Crystal & Case & Functional & Mg vacancy migration barrier along the lowest-energy path (machine-learning potential) [eV] \\
\hline
cubic magnesium hexafluorozirconate & ion: Mg, by: vacancy, directions: 1 & a learned potential (on structures that it relaxed and DFT didn't) & 2.05 \\